{"compound": "reaction 3 MoO2Cl2(g) + 4 N2H4(g) → Mo(s) + 2 MoOCl3(g) + 4 H2(g) + 4 N2(g) + 4 H2O(g)", "method": "optB88-vdW//rev-vdW-DF2", "remark": "this method missed its lab check, putting depositions too far uphill", "reaction energy without zero-point or thermal corrections [eV]": -0.33, "Gibbs free energy of reaction at 200 °C and 1 bar partial pressure of each gas [eV]": -6.21, "Gibbs free energy of reaction at 300 °C and 1 bar partial pressure of each gas [eV]": -7.19, "Gibbs free energy of reaction at 400 °C and 1 bar partial pressure of each gas [eV]": -8.18}
{"compound": "reaction Ir(MeCp)(chd)(g) + 9/4 N2H4(g) → Ir(s) + C6H6(g) + 9/2 HCN(g) + 15/4 H2(g) + 3/2 CH4(g)", "system": "chd: 1,3-cyclohexadiene", "method": "rev-vdW-DF2", "remark": "this method missed its lab check, putting depositions too far uphill", "reaction energy without zero-point or thermal corrections [eV]": 2.97, "Gibbs free energy of reaction at 200 °C and 1 bar partial pressure of each gas [eV]": -3.48, "Gibbs free energy of reaction at 300 °C and 1 bar partial pressure of each gas [eV]": -4.56, "Gibbs free energy of reaction at 400 °C and 1 bar partial pressure of each gas [eV]": -5.65}
{"compound": "reaction Rh(CH2CHCH2)3(g) + Al(CH3)3(g) → RhAl(s) + 5/2 CH3CHCH2(g) + 9/4 C2H4(g)", "method": "r2SCAN+rVV10//rev-vdW-DF2", "remark": "this method missed its lab check, putting depositions too far uphill", "reaction energy without zero-point or thermal corrections [eV]": -2.17, "Gibbs free energy of reaction at 200 °C and 1 bar partial pressure of each gas [eV]": -4.13, "Gibbs free energy of reaction at 300 °C and 1 bar partial pressure of each gas [eV]": -4.53, "Gibbs free energy of reaction at 400 °C and 1 bar partial pressure of each gas [eV]": -4.91}
{"compound": "reaction Co(EtCp)2(g) + 5 CH3CH(CH3)OH(g) → Co(s) + 5 CH3C(CH3)O(g) + 7 C2H4(g)", "method": "optB88-vdW//rev-vdW-DF2", "remark": "this method missed its lab check, putting depositions too far uphill", "reaction energy without zero-point or thermal corrections [eV]": 5.17, "Gibbs free energy of reaction at 200 °C and 1 bar partial pressure of each gas [eV]": -0.69, "Gibbs free energy of reaction at 300 °C and 1 bar partial pressure of each gas [eV]": -1.76, "Gibbs free energy of reaction at 400 °C and 1 bar partial pressure of each gas [eV]": -2.82}
{"compound": "reaction ZrI4(g) + 8 SiH3Cl(g) → ZrSi2(s) + 4 SiCl2(g) + 2 SiI2(g) + 12 H2(g), per ZrI4 consumed", "method": "r2SCAN+rVV10//rev-vdW-DF2", "remark": "this method missed its lab check, putting depositions too far uphill", "reaction energy without zero-point or thermal corrections [eV]": 10.07, "Gibbs free energy of reaction at 200 °C and 1 bar partial pressure of each gas [eV]": 4.21, "Gibbs free energy of reaction at 300 °C and 1 bar partial pressure of each gas [eV]": 3.13, "Gibbs free energy of reaction at 400 °C and 1 bar partial pressure of each gas [eV]": 2.03}
{"compound": "the reaction 5 Ti(N(CH3)2)4(g) + 12 SiHCl3(g) → Ti5Si3(s) + 9 SiCl4(g) + 20 CH3NCH2(g) + 16 H2(g)", "method": "RPBE//rev-vdW-DF2", "remark": "this method missed its lab check, putting depositions too far uphill", "reaction energy without zero-point or thermal corrections [eV]": 22.63, "Gibbs free energy of reaction at 200 °C and 1 bar partial pressure of each gas [eV]": 1.50, "Gibbs free energy of reaction at 300 °C and 1 bar partial pressure of each gas [eV]": -2.15, "Gibbs free energy of reaction at 400 °C and 1 bar partial pressure of each gas [eV]": -5.84}
{"compound": "reaction Co(iPr-amd)2(g) + Si2H6(g) → CoSi2(s) + 4 CH3CCH(g) + 2 CH3CN(g) + 9 H2(g) + N2(g)", "system": "iPr-amd: N,N'-diisopropylacetamidinate", "method": "rev-vdW-DF2", "remark": "this method missed its lab check, putting depositions too far uphill", "reaction energy without zero-point or thermal corrections [eV]": 10.67, "Gibbs free energy of reaction at 200 °C and 1 bar partial pressure of each gas [eV]": -0.93, "Gibbs free energy of reaction at 300 °C and 1 bar partial pressure of each gas [eV]": -2.93, "Gibbs free energy of reaction at 400 °C and 1 bar partial pressure of each gas [eV]": -4.93}
{"compound": "conversion of MoO2Br2(g) and 8/3 SiH3CH3(g) into MoSi2(s), 2/3 SiBr3CH3(g), 2 CO(g) and 7 H2(g)", "method": "optB88-vdW//rev-vdW-DF2", "remark": "this method missed its lab check, putting depositions too far uphill", "reaction energy without zero-point or thermal corrections [eV]": 2.67, "Gibbs free energy of reaction at 200 °C and 1 bar partial pressure of each gas [eV]": -1.23, "Gibbs free energy of reaction at 300 °C and 1 bar partial pressure of each gas [eV]": -1.89, "Gibbs free energy of reaction at 400 °C and 1 bar partial pressure of each gas [eV]": -2.56}